Computed values

compound  space group  case  method  remark  result
ordered In₀.₂₅Ga₀.₇₅Sb  No. 25  under +1.8% shear between [001] and [100]  PBE+D3  -  total energy per atom referenced to zero strain 0.988 meV atom⁻¹; shear stress σs 0.582 GPa
Ba₂FeNbO₆ (BFN)  No. 38  under biaxial strain of +1.6% in the (001) plane, other dimensions fixed  PBE  doubtful  total energy per atom referenced to zero strain 5.041 meV atom⁻¹
ordered Ge₀.₇₅Sn₀.₂₅  No. 11  under biaxial strain of +1.6% in the (001) plane  GFN1-xTB (tight binding)  -  total energy per atom referenced to zero strain 4.207 meV atom⁻¹; average in-plane normal stress (+ tensile, − compressive) 1.603 GPa
Pb₂SnTiS₆  No. 225  -  LDA  -  volume 22.3 Å^3/atom
Cd₂PI  No. 156  under biaxial strain of -0.8% in the (0001) plane  LDA  without LO-TO splitting  highest optical phonon frequency at Γ 303 1/cm
V₂Cd₁₀Al₃  No. 58  -  PBE  -  magnetic moment per atom 0.33 μB/atom
Sr₂ZrMnO₆  No. 123  -  PET-OMat-S (machine-learned potential)  not the ground state  lowest zone-center optical phonon frequency (negative if imaginary) -139.2 1/cm
Ag6ZnAl  P4/mmm  -  PBE  -  crystallographic density Dx 8.975 g/cm³; average nearest-neighbor distance ⟨dNN⟩ 2.888 Å; cell parameter a 4.085 Å; c-axis length 8.200 Å; ⟨d⟩ from the Al site to its 12 NNs 2.889 Å